When trigonal BaMnOsO$_{6}$ [P312] (-1.5% isotropic strain within the (0001) plane) is calculated with HSEsol, the theoretical VBM–CBM gap is 0.00 eV.

We ran BLYP on triclinic MnTiF$_{6}$ [P$\bar{1}$] (remark: doubtful) and found that its harmonic mean of the directional hole effective masses is 1.589 m_0.

We ran DFT-r2SCAN on orthorhombic Cr$_{2}$Pt$_{2}$AgAu$_{3}$ [Fmmm] and found that its magnetic moment per atom is 1.05 μB/atom.

When orthorhombic Cu$_{2}$Te [Cmcm] (+2% isotropic strain within the (010) plane) is calculated with HSE06+D3(BJ), the density of states within about 0.2 eV of the Fermi energy is 0.291 states/eV per atom.